DFT-r2SCAN predicts that InGaY3N5 (Imm2) has a formation energy of -1.1 eV/atom.
In the lab, NiSi2 (Fm-3m) shows a formation enthalpy of -86.5 kJ/mol (298 K). DFT-r2SCAN predicts that NiSi2 (Pnnm) has a formation energy of -0.2 eV/atom.